Simulation summary

Within DFT-PBEsol, a lone Ta adatom on 3% biaxially compressed Ti(0001) (remark: the same calculation in r2SCAN+rVV10 missed its lab check on metal adatoms; the program warned about an electronic state; the clean slab's structure differs between functionals) is found to have an adsorption energy relative to the free atom (negative = bound) of -7.171 eV. Within DFT-PBEsol, a lone Ti adatom on 3% biaxially compressed Mo(110) (remark: the same calculation in r2SCAN+rVV10 missed its lab check on metal adatoms) is found to have an adsorption energy relative to the free atom (negative = bound) of -5.635 eV. a single Si adatom on Ru(10-10) was studied in r²SCAN+rVV10 (remark: not checked against measurements; the slab's magnetism may be an artefact), where its adsorption energy relative to the free atom (negative = bound) equals -6.451 eV. an isolated Sn atom on bare Si(100) with tilted surface dimers in p(2×2) order was studied in DFT-PBEsol (remark: the same calculation in r2SCAN+rVV10 missed its lab check on metal adatoms), where its adsorption energy relative to the free atom (negative = bound) equals -3.552 eV. a single Ru adatom on monolayer h-BN under 1.5% of biaxial tension was studied in r²SCAN+rVV10 (remark: this method missed its lab check on metal adatoms), where its adsorption energy relative to the free atom (negative = bound) equals -1.026 eV. an individual germanium atom on a bare (0001)-oriented alpha-Al2O3 substrate was studied in DFT-PBEsol (remark: not checked against measurements), where its adsorption energy relative to the free atom (negative = bound) equals -2.148 eV. a single Hf adatom on Ag(100) was studied in RPBE (remark: the same calculation in r2SCAN+rVV10 missed its lab check on metal adatoms), where its adsorption energy relative to the free atom (negative = bound) equals -2.835 eV. Within r²SCAN+rVV10, a single Mn atom adsorbed on Pt(100) (remark: this method missed its lab check on metal adatoms) is found to have an adsorption energy relative to the free atom (negative = bound) of -5.043 eV. a single Au adatom on bare InP(110) was studied in r²SCAN+rVV10 (remark: this method missed its lab check on metal adatoms), where its adsorption energy relative to the free atom (negative = bound) equals -2.616 eV. an individual Co adatom on Rh(111) at +3% (tensile) in-plane biaxial strain was studied in r²SCAN+rVV10 (remark: this method missed its lab check on metal adatoms; the slab's magnetism may be an artefact), where its adsorption energy relative to the free atom (negative = bound) equals -3.882 eV. Within DFT-PBEsol, an isolated Co adatom on Cu(100) with 25% Ta in the top layer (remark: the same calculation in r2SCAN+rVV10 missed its lab check on metal adatoms; the adatom is metastable, as it's lower once it enters or rearranges the surface; the adatom is partly embedded, or the surface buckles under it; the added element's arrangement is assumed) is found to have an adsorption energy relative to the free atom (negative = bound) of -5.660 eV. a single Ru adatom on bare rutile TiO2(110) was studied in DFT-PBEsol (remark: the same calculation in r2SCAN+rVV10 missed its lab check on metal adatoms; the adatom is metastable, as it's lower once it enters or rearranges the surface; depends on the slab's thickness), where its adsorption energy relative to the free atom (negative = bound) equals -3.524 eV.